First-principles data

Q: What does r2SCAN+rVV10 give for the band of the torsion of OH bonded to Hf (one mode per cell) at the reacting site after the step O-Hf(NEtMe)(OH)2* + H2O → O-Hf(OH)3* + HNEtMe (earlier: Hf(NEtMe)4 binds at O-H and loses NEtMe as HNEtMe, then H2O replaces the grafted group's NEtMe with OH, releasing HNEtMe (twice)) on α-cristobalite SiO2(101) slab bearing 4.9 single silanols (≡Si-OH) per square nanometer of surface (1.6 nm² per periodic cell) (remark: not checked against measurements; the product may have lower forms; less sure, as it couples to atoms that were held)?
A: The out-of-plane IR intensity per cell is 25 km/mol.